DFT results

Sm<sub>16</sub>AsS<sub>15</sub> (Im-3m, no. 229)
functional: DFT-PBEsol
PBEsol energy gap between non-f states at the valency found in the Hubbard-I limit: 0.0 eV